Calculations on an O atom (bonded to 2 In and 1 Zn; to 3 In and 1 Zn without the defect; 3.04 Å from the defect) at an O vacancy holding two H (charge 0; as two H on metals; the missing O was bonded to 3 In and 1 Ga; nearest metals Ga at 1.8 Å, In at 2.3 Å, In at 2.4 Å, In at 2.5 Å and In at 3.6 Å) in amorphous InGaZnO_x (In/Ga/Zn molar ratio 10/1/1) with LAK on r2SCAN geometries (remark: such values missed their lab check; a learned potential made the glass; includes a lasting rearrangement of the glass) yield a ¹⁷O quadrupolar coupling constant C_Q of 1.50 MHz. With LAK on r2SCAN geometries, we obtain for an O atom (bonded to 1 In and 2 Ga; to 2 In and 2 Ga without the defect; 2.47 Å from the defect) at interstitial H (charge +1; as a hydroxyl; nearest metals Ga at 2.5 Å, In at 2.9 Å, In at 2.9 Å, Ga at 3.0 Å and Ga at 3.2 Å) in a-In-Ga-O (cation ratio In:Ga = 1:2) (remark: such values missed their lab check; a learned potential made the glass; the structure isn't a minimum in HSE06) a ¹⁷O quadrupolar coupling constant C_Q of 3.61 MHz. With HSE06 on r2SCAN geometries, we obtain for an O atom (bonded to 1 In and 3 Zn; 3.28 Å from the defect) (the lower in coupling of 2 such) at an O vacancy with one H 3.7 Å away (charge -1; as H on metal; the missing O was bonded to 4 Zn; the metals nearest to the vacant site are Zn at 1.3 Å, Zn at 1.7 Å, Zn at 1.7 Å, Zn at 2.8 Å and In at 3.3 Å) in amorphous In-Zn oxide (In:Zn = 1:3) (remark: such values missed their lab check; a learned potential made the glass; it may ionize in a larger cell; metals trap two of the electrons, and in HSE06 such forms are almost never as stable as charge +1; includes a lasting rearrangement of the glass) a ¹⁷O quadrupolar coupling constant C_Q of -3.12 MHz. Calculations on an O atom (bonded to 3 In and 1 Zn at 1.97 to 2.63 Å) in amorphous In-Zn oxide (In:Zn = 1:2) (defect-free, quenched sample 3) with r2SCAN meta-GGA (remark: such values missed their lab check; a learned potential made the glass) yield a ¹⁷O quadrupolar coupling constant C_Q of -2.25 MHz and an electric-field-gradient (EFG) asymmetry η of 0.37. With r2SCAN meta-GGA, we obtain for an O atom (bonded to 3 In and 1 Zn at 2.02 to 2.37 Å) in a-In-Zn-O (cation ratio In:Zn = 1:1) (quenched structure 6, no defects) (remark: such values missed their lab check; a learned potential made the glass) a ¹⁷O quadrupolar coupling constant C_Q of 3.20 MHz and an electric-field-gradient (EFG) asymmetry η of 0.45. With HSE06 on r2SCAN geometries, we obtain for an O atom (bonded to 1 Ga and 3 Zn; 3.68 Å from the defect) at an O vacancy holding one H (charge +1; as H on metal; the missing O was bonded to 1 Ga and 3 Zn; nearest metals Ga at 1.7 Å, Zn at 2.0 Å, Zn at 2.3 Å, Zn at 2.4 Å and Zn at 3.4 Å) in a-Ga-Zn-O (cation ratio Ga:Zn = 1:5) (remark: such values missed their lab check; a learned potential made the glass) a ¹⁷O quadrupolar coupling constant C_Q of 2.11 MHz. Calculations on an O atom (bonded to 1 In, 1 Ga and 1 Zn; 3.02 Å from the defect) at interstitial H (charge -1; as H on metal; nearest metals In at 1.8 Å, In at 2.2 Å, Zn at 2.4 Å, Ga at 3.1 Å and Ga at 3.3 Å) in glassy InGaZnO4 with r2SCAN meta-GGA (remark: such values missed their lab check; a learned potential made the glass; usually not the lowest form at this charge; includes a lasting rearrangement of the glass) yield a ¹⁷O quadrupolar coupling constant C_Q of 5.27 MHz and an electric-field-gradient (EFG) asymmetry η of 0.17. Calculations on an O atom (bonded to 1 In and 2 Ga; to 1 In, 2 Ga and 1 Zn without the defect; 2.37 Å from the defect) at an O vacancy (charge +2; the missing O was bonded to 1 In and 2 Ga; nearest metals In at 1.9 Å, Ga at 2.5 Å, Ga at 2.6 Å, Ga at 3.0 Å and Ga at 3.3 Å) in amorphous In-Ga-Zn oxide (In:Ga:Zn = 2:3:1) with r2SCAN meta-GGA (remark: such values missed their lab check; a learned potential made the glass) yield a ¹⁷O quadrupolar coupling constant C_Q of 4.37 MHz and an electric-field-gradient (EFG) asymmetry η of 0.86. With r2SCAN meta-GGA, we obtain for an O atom (bonded to 2 In and 1 Ga; 3.01 Å from the defect) at an O vacancy holding one H (charge +1; as H on metal; the missing O was bonded to 2 In and 2 Ga; nearest metals Ga at 1.8 Å, Ga at 2.6 Å, In at 2.7 Å, Ga at 3.5 Å and Ga at 3.5 Å) in a-In-Ga-O (cation ratio In:Ga = 2:1) (remark: such values missed their lab check; a learned potential made the glass; includes a lasting rearrangement of the glass) a ¹⁷O quadrupolar coupling constant C_Q of 5.88 MHz and an electric-field-gradient (EFG) asymmetry η of 0.52. With r2SCAN meta-GGA, we obtain for an O atom (bonded to 3 In and 1 Ga at 1.95 to 2.24 Å) in amorphous InGaZnO_x (In/Ga/Zn molar ratio 3/1/1) (quenched structure 6, no defects) (remark: such values missed their lab check; a learned potential made the glass) a ¹⁷O quadrupolar coupling constant C_Q of -1.78 MHz and an electric-field-gradient (EFG) asymmetry η of 0.69. With r2SCAN meta-GGA, we obtain for an O atom (bonded to 1 In and 2 Ga; 2.92 Å from the defect) at interstitial H (charge -1; as H on metal; nearest metals Ga at 1.7 Å, In at 2.1 Å, In at 2.1 Å, In at 2.9 Å and Ga at 3.2 Å) in amorphous InGaZnO_x (In/Ga/Zn molar ratio 3/2/1) (remark: such values missed their lab check; a learned potential made the glass; usually not the lowest form at this charge) a ¹⁷O quadrupolar coupling constant C_Q of 4.24 MHz and an electric-field-gradient (EFG) asymmetry η of 0.62. With LAK on r2SCAN geometries, we obtain for an O atom (bonded to 3 In and 1 Zn; to 2 In and 1 Zn without the defect; 3.25 Å from the defect) at an O vacancy (charge +2; the missing O was bonded to 3 In and 1 Zn; nearest metals Zn at 1.3 Å, In at 2.3 Å, In at 2.4 Å, In at 2.9 Å and Zn at 3.2 Å) in a-In-Zn-O (cation ratio In:Zn = 5:1) (remark: such values missed their lab check; a learned potential made the glass; includes a lasting rearrangement of the glass) a ¹⁷O quadrupolar coupling constant C_Q of -3.23 MHz. With r2SCAN meta-GGA, we obtain for an O atom (bonded to 1 Ga and 3 Zn; 2.76 Å from the defect) at an O vacancy holding one H (charge -1; as H on metal; the missing O was bonded to 2 In and 1 Ga; nearest metals Ga at 2.0 Å, In at 2.4 Å, In at 2.4 Å, Zn at 3.1 Å and Ga at 3.1 Å) in amorphous In-Ga-Zn oxide (In:Ga:Zn = 2:1:3) (remark: such values missed their lab check; a learned potential made the glass; it may ionize in a larger cell; metals trap two of the electrons, and in HSE06 such forms are almost never as stable as charge +1; includes a lasting rearrangement of the glass) a ¹⁷O quadrupolar coupling constant C_Q of -2.92 MHz and an electric-field-gradient (EFG) asymmetry η of 0.85. Calculations on an O atom (bonded to 3 In; 2.52 Å from the defect) at interstitial H (charge +1; as a hydroxyl; nearest metals In at 2.4 Å, In at 2.6 Å, In at 2.6 Å, In at 2.8 Å and In at 2.9 Å) in a-In-Ga-O (cation ratio In:Ga = 3:1) with LAK on r2SCAN geometries (remark: such values missed their lab check; a learned potential made the glass) yield a ¹⁷O quadrupolar coupling constant C_Q of 4.93 MHz. Calculations on an O atom (neighbours Ga at 1.81 Å (which has 4 O), Zn at 1.89 Å (4 O), Zn at 1.95 Å (4 O); 2.65 Å from the defect) at interstitial H (charge -1; as H on metal; nearest metals Zn at 1.6 Å, Zn at 1.7 Å, Ga at 2.8 Å, Ga at 3.3 Å and Zn at 3.4 Å) in amorphous Ga-Zn oxide (Ga:Zn = 1:1) with r2SCAN meta-GGA (remark: such values missed their lab check; a learned potential made the glass; usually not the lowest form at this charge; includes a lasting rearrangement of the glass) yield a ¹⁷O quadrupolar coupling constant C_Q of 4.79 MHz and an electric-field-gradient (EFG) asymmetry η of 0.36. Calculations on an O atom (bonded to 3 Ga; 3.16 Å from the defect) at interstitial H (charge -1; as a hydroxyl; nearest metals Ga at 2.5 Å, Zn at 2.6 Å, Ga at 2.7 Å, Zn at 2.7 Å and Zn at 2.9 Å) in amorphous Ga-Zn oxide (Ga:Zn = 2:1) with HSE06 on r2SCAN geometries (remark: such values missed their lab check; a learned potential made the glass; metals trap two of the electrons; includes a lasting rearrangement of the glass) yield a ¹⁷O quadrupolar coupling constant C_Q of 5.88 MHz.